First-principles data

## Zr5Cu3 (P4/mmm), neutral Vac_Cu (12-fold site), 32-atom cell
r2SCAN results
remark: doubtful: the cells may differ in a second way, such as a distortion that only some of them made, so their differences needn't come from the stated change
mean radial shift ⟨Δr⟩ of the defect's first neighbours (negative if inward): -0.040 angstrom
largest displacement magnitude among host-lattice atoms: 0.276 angstrom

## ceria (cerium dioxide) (Fm-3m)
HSEsol results
computed bandgap: 3.6 eV
lab value: band gap 3.2 eV (cubic)